First-principles data

r2SCAN+rVV10 gives one V atom on defect-free freestanding single-layer 1T-PtSe2 (adsorption minimum, periodically repeated 48-atom sheet) an absolute HOMO level on the vacuum scale, atom side of -4.88 eV and a LUMO level, with the atom-side vacuum level as zero of -4.30 eV. HSE06+rVV10 on r2SCAN+rVV10 geometries gives single Re atom on S-deficient freestanding monolayer 1T-HfS2, with a closest pair of S atoms removed from the top and bottom surfaces (adsorption minimum, periodically repeated 46-atom sheet) (remark: the spin state depends on the k-mesh) an absolute HOMO level on the vacuum scale, atom side of -5.18 eV and a LUMO level, with the atom-side vacuum level as zero of -4.80 eV. HSE06+rVV10 on r2SCAN+rVV10 geometries gives free-standing monolayer 1H-MoSe2 with a vacancy of one Mo and three of its Se neighbours (cut from the upper face) (in a periodic sheet of 77 atoms) a highest filled level relative to the vacuum (upper face) of -5.70 eV and a lowest empty level relative to the vacuum (upper face) of -4.41 eV. r2SCAN+rVV10 predicts that one Pt atom on free-standing monolayer h-BN with a four-atom hole (one B and its three neighbours) (where it lands, in a periodic sheet of 68 atoms) has an absolute HOMO level on the vacuum scale, atom side of -5.15 eV and a LUMO level, with the atom-side vacuum level as zero of -2.11 eV. HSE06+rVV10 on r2SCAN+rVV10 geometries predicts that one Ga atom on free-standing monolayer 1H-MoSe2 with two neighbouring empty Se columns (where it lands, in a periodic sheet of 77 atoms) has an absolute HOMO level on the vacuum scale, atom side of -5.50 eV and a LUMO level, with the atom-side vacuum level as zero of -4.59 eV. HSE06+rVV10 on r2SCAN+rVV10 geometries gives one Mo atom on suspended single-layer 1H-WSe2 with a vacancy cluster of one W plus three nearest-neighbour Se atoms, cut from the top face (relaxed adsorption geometry, approach from above, periodic sheet of 77 atoms) an absolute HOMO level on the vacuum scale, atom side of -5.35 eV and a LUMO level, with the atom-side vacuum level as zero of -4.39 eV. r2SCAN+rVV10 gives single Ni atom on freestanding monolayer 1H-MoS2 with a V_Mo defect (adsorption minimum, periodically repeated 80-atom sheet) an absolute HOMO level on the vacuum scale, atom side of -5.73 eV and a LUMO level, with the atom-side vacuum level as zero of -5.14 eV. r2SCAN+rVV10 gives one Pb atom on a substrate-free 1H-MoS2 single layer with an isolated S vacancy in the upper atomic plane of S (relaxed adsorption geometry, approach from above, periodic sheet of 80 atoms) an absolute HOMO level on the vacuum scale, atom side of -5.46 eV and a LUMO level, with the atom-side vacuum level as zero of -4.81 eV. HSE06+rVV10 on r2SCAN+rVV10 geometries gives one Na atom on free-standing monolayer 1T-ZrS2 with one S vacancy in the upper face (where it lands from above, in a periodic sheet of 47 atoms) an absolute HOMO level on the vacuum scale, atom side of -4.55 eV and a LUMO level, with the atom-side vacuum level as zero of -4.28 eV. HSE06+rVV10 on r2SCAN+rVV10 geometries predicts that one Li atom on free-standing monolayer 1T-HfSe2 with two Se vacancies, one in each face and as close as they can be (where it lands, in a periodic sheet of 46 atoms) has an absolute HOMO level on the vacuum scale, atom side of -4.66 eV and a LUMO level, with the atom-side vacuum level as zero of -4.38 eV.